Calculated properties

clean Cu2O(111), surface Cu atom (bonded to O, and to Zn of the adsorbate; 1.2 Å below the adsorbate-free surface's top heavy atom) beside reacted ZnEt2 (split into C2H5Zn (on Cu and O) and C2H5O (with O from the slab, with no bond to the surface)), adsorbed at an areal density of 0.81/nm²
functional: r²SCAN ΔSCF on r²SCAN+rVV10 geometries
remark: its lab check passed, but had no case like this; another termination may be more stable; the surface is metastable, as it has a lower form; includes a rearrangement of the slab; its calibration, in a metal, may not carry over; other products may be lower; less sure for a transition metal in a compound
Cu 2p3/2 binding energy (referenced to the vacuum level of the adsorbate-free surface, calibrated to one measured line): 937.89 eV

Cu(111) with no preadsorbed species, gain peak (mostly the C-C stretch of CH bonded to two C and Ru) in the infrared difference spectrum (after less before, reacting groups only, field normal to the surface, 20 cm-1 line width) of the step RuCp2 → Ru(C5H5)* + C5H5*, 0.9 nm² surface cell
functional: r²SCAN+rVV10
remark: not checked against measurements; the product may have lower forms
per-cell gain in infrared absorption intensity, given as that of one equally tall line: 9.3 km/mol

a single Mg adatom on Ir(100)
functional: RPBE
remark: the same calculation in r2SCAN+rVV10 missed its lab check on barriers
adatom migration barrier for hopping in the most favorable direction: 0.598 eV

protolysis reaction RuCl4(g) + HN(CH3)2(g) → Ru(N(CH3)2)Cl3(g) + HCl(g)
functional: ωB97M-V//ωB97X-D3(BJ)
κ_Eck at 100 °C for the highest-lying TS: 1.1
κ_Eck at 200 °C for the highest-lying TS: 1.1
κ_Eck at 300 °C for the highest-lying TS: 1
κ_Eck at 400 °C for the highest-lying TS: 1

single Ru adatom on monolayer WSe2 under 3% of biaxial tension
functional: r²SCAN+rVV10
remark: this method missed its lab check on metal adatoms
adsorption energy relative to the free atom (negative = bound): -2.379 eV

alpha-cristobalite SiO2 (101) surface carrying 4.9 × 10¹⁴ single silanols/cm², band of the bend of OH bonded to Si (mixed with the motion of the slab's own bonds; Si-O stretch of OH bonded to Si; the lower in wavenumber of 2 such; 2 modes per cell) at the reacting site before the step O-HfCl3* + MeNH2 → O-HfCl2(NHMe)* + HCl (earlier: HfCl4 binds at O-H and loses Cl as HCl), 1.6 nm² surface cell
functional: r²SCAN+rVV10
remark: such values missed their lab check in r2SCAN+rVV10; less sure, as it couples to atoms that were held
ν̃_harm of the band's lowest-wavenumber component: 858 cm^-1
highest harmonic frequency in the band: 875 cm^-1
harmonic IR band position for out-of-plane polarization: 874 cm^-1
harmonic wavenumber for an electric field parallel to the surface: 861 cm^-1

a Si vacancy near the interface of Al2O3 on Si(001), 0.2 Å into the Si from interface 1, the upper (001) face of Si against Al2O3, at a site bonded to 2 O + 2 Si
functional: HISS
remark: one site in one model; one charge is only metastable; includes a wider rearrangement of the stack; its rebonding leaves an atom further out short of a bond; not converged with the cell's size; the same calculation in HSE06 missed its lab check
Fermi energy relative to the Si VBM at which charge states 0 and -1 are equally stable: 2.01 eV

short-circuited TiN(111)/Hf0.5Zr0.5O2(001)/TiN(111) capacitor with a polar Pca2_1 film and N-terminated electrodes, 8 cation planes thick, ordered alloy, rock-salt TiN strained to fit the film, abrupt single-domain model, polarization counted from cubic fluorite, at the interface that the polarization points away from
functional: r²SCAN+rVV10
remark: not checked against measurements; an electrode reconstructed
vertical distance between the outermost film cations and the electrode's surface plane: 3.66 Å
rumpling of the electrode's first atomic plane: 0.26 Å
Q_Bader/A of the electrode's nearer half: 2.69 e/nm²
avg. Bader charge, outermost film O: -1.28 e
height of the film's outermost O atom relative to its last cation plane: 1.37 Å

third transition state in the aqueous cleavage of the B-O bond of B(OH)2-OSi(OH)3 (a cluster model of borosilicate glass) by HF, no further explicit waters, etchant at 1 mol/L, associative path; at this point: B-O breaks and H transfer
functional: B3LYP-D4/C-PCM
B–O(leaving group) distance: 1.594 Å
magnitude of the imaginary frequency ν‡: 1509 cm^-1

the reaction RhCl3* → RhCl2* + Cl* on Rh(111) precovered with 9.9 O per nm², 1.01 nm² cell
functional: r²SCAN+rVV10//rev-vdW-DF2
remark: the same calculation in rev-vdW-DF2 missed its lab check on clean surfaces' barriers; the layer rearranges into a higher form than its reference, and a lower one may exist; the search may have missed a lower arrangement of the layer; the slab's lower magnetic state isn't used; the clean surface's value is doubtful
ETS(covered) − ETS(clean), both relative to the gas phase: 2.93 eV

rutile SnO2 (P42/mnm), Al on Sn's site next to In on Sn's site, charge -1, spin 1/2, about Cs symmetry, nucleus: Sn with 6 O at 2.06 to 2.10 Å, 3.56 Å from the atom with the most spin
functional: HSE06
remark: the isotropic part lacks core polarization
a_iso(¹¹⁹Sn): 22.2 MHz
¹¹⁹Sn dipolar hyperfine coupling T (A∥ = a_iso + 2T): -0.45 MHz

amorphous Ga-Zn oxide (Ga:Zn = 1:2), O atom (bonded to 1 Ga and 3 Zn; to 1 Ga and 2 Zn without the defect; 3.74 Å from the defect) at an O vacancy holding two H (charge +2; as one H on metal and a hydroxyl; the missing O was bonded to 4 Zn; nearest metals Zn at 1.8 Å, Zn at 1.9 Å, Zn at 2.1 Å, Zn at 2.4 Å and Zn at 3.4 Å)
functional: r2SCAN
remark: not checked against measurements; a learned potential made the glass; without the cell's charged background, about 0.2 eV higher per unit of positive charge; with the core hole its sign may differ
O 1s XPS binding energy shift (initial-state approximation) referenced to the mean of all O sites in the defect-free film: 0.49 eV
initial-state oxygen 1s core-electron binding energy minus that of the same atom without the defect: 0.29 eV

Ru (Fm-3m), in shear on (111) along [-1-12], other stresses relaxed
functional: r2SCAN
remark: past the first instability in r2SCAN
relative volume change at 10.5% shear strain: 0.5 %
relative volume change at 14% shear strain: 1.0 %
relative volume change at 17.5% shear strain: 1.5 %
relative volume change at 21% shear strain: 2.2 %
relative volume change at 24.5% shear strain: 3.0 %
relative volume change at 26.2% shear strain: 3.5 %

tantalum metal (Ta) (Im-3m), iron impurity atoms dissolved
functional: r2SCAN
remark: this method missed its lab check
equilibrium activation enthalpy of interstitial diffusion, with its most stable site as the zero of energy: 2.84 eV

substitutional Ti on the Ru site in amorphous Ru46W28N26, averaged over sites
functional: r2SCAN
remark: not checked against measurements; a learned potential made the glass; some hops don't start from their lowest state; some hops differ from the host atom's; only 2 sites gave a value; sites were chosen for an easy hop of the host's atom
solute–vacancy binding energy for an adjacent Ru vacancy (positive = attraction): 0.27 eV

dimolybdenum carbide (Mo2C) (Pbcn), mode I cleavage on (010), ζ-Fe2N type, a < c < b, cleaved between planes 1.54 Å apart, mixed Mo/C termination on both faces
functional: r2SCAN
remark: r2SCAN probably overstates the clean faces' magnetism
cohesive stress at a rigid separation of 1.4 Å: 27.7 GPa
cohesive stress at a rigid separation of 1.9 Å: 14.3 GPa
cohesive stress at a rigid separation of 2.6 Å: 5.83 GPa
cohesive stress at a rigid separation of 3.6 Å: 1.59 GPa